Simulation summary

Formula; Space group; System; Theory; Remark; Average v_F [10⁵ m/s]
Ni2AuZn; Cmmm; -; LAK; doubtful; 3.449
Au1 Ca2; #139; on the lattice of Ca2Rh; WC+SOC; -; 4.488